First-principles data

amorphous HfO2 with 6.7×10¹⁴ OH/cm², reaction O-H* + HfCp(OMe)3 → O-Hf(OMe)3* + CpH (HfCp(OMe)3 = (cyclopentadienyl)trimethoxohafnium) at a full inhibitor layer of (dimethylamino)trimethylsilane (bound by SiMe3(NMe2) + H* → SiC3H9* + C2H7N; 2.5 per nm²), less one molecule per cell,, A = 1.19 nm² per cell
functional: optB88-vdW//r2SCAN+rVV10
remark: not checked against measurements; one patch of a glass that a learned potential made
transition-state level, with the zero of energy at the separated reactants: -0.76 eV
Ea from the adsorbed state: 0.89 eV
ΔE‡ shift of the TS level by the inhibitor (inhibited − uninhibited, best site on each): 0.88 eV
ΔEr for forming the adsorbed products from the non-interacting reactants: -2.38 eV
overall energy change of reaction from isolated reactants to isolated products: -1.74 eV

bare Ru(10-10), reaction [C5H14NSi]* + Ru(EtCp)2 → EtCp* + [C5H14NSi]Ru(EtCp)* (Ru(EtCp)2 = bis(ethylcyclopentadienyl)ruthenium) at a full inhibitor layer of (dimethylamino)trimethylsilane (bound by SiMe3(NMe2) → SiC5H14N* + ½ H2; 2.2 per nm²), 0.92 nm² cell
functional: optB88-vdW//r2SCAN+rVV10
remark: not checked against measurements; from a constrained structure, not a true saddle; its electronic state is in doubt; r2SCAN+rVV10's magnetism here may be an artefact
transition-state level, with the zero of energy at the separated reactants: 3.65 eV
Ea from the adsorbed state: 4.99 eV

bare W(110), reaction [C5H7O2]* + WF6 → F* + [C5H7O2]WF5* at a full inhibitor layer of acetylacetone (enol) (bound by Hacac → C5H7O2* + ½ H2; 2.7 per nm²), 1.48 nm² cell
functional: rev-vdW-DF2//r2SCAN+rVV10
remark: not checked against measurements
transition-state level, with the zero of energy at the separated reactants: 1.02 eV
ΔEr for forming the adsorbed products from the non-interacting reactants: 0.03 eV

bare Cu(111), reaction SiH2(NEt2)2 → C8H21N2Si* + H* (by C-H scission; SiH2(NEt2)2 = bis(diethylamino)silane) at a full inhibitor layer of aniline (bound by aniline → C6H6N* + ½ H2; 5.4 per nm²), 1.48 nm² cell
functional: r2SCAN+rVV10
remark: not checked against measurements; a surface atom is drawn up, over an unknown barrier; from a constrained structure, not a true saddle
transition-state level, with the zero of energy at the separated reactants: 2.40 eV
Ea from the adsorbed state: 2.93 eV
ΔE‡ shift of the TS level by the inhibitor (inhibited − uninhibited, best site on each): 3.15 eV